Computed values

DFT-PBEsol run on AuAgPt6 [P4/mmm], (001) in-plane biaxial strain of -3% (remark: doubtful) finished: strain energy = 23.36 meV atom⁻¹